wurtzite GaN (P63mc), Al on Ga's site next to interstitial N, charge 0, spin 1/2, about C1 symmetry, nucleus: Ga with 4 N at 1.89 to 1.94 Å, 2.78 Å from the atom with the most spin; DD-PBE0 on HSE06 geometries (remark: the isotropic part lacks core polarization); ⁶⁹Ga isotropic hyperfine coupling: 90.1 MHz; ⁶⁹Ga anisotropic hyperfine parameter b (A∥ = a + 2b): 12.9 MHz